Computed values

According to PBEsol, Ni2CuIn5 (space group Imm2) has a formation energy per atom of 0.01 eV atom⁻¹.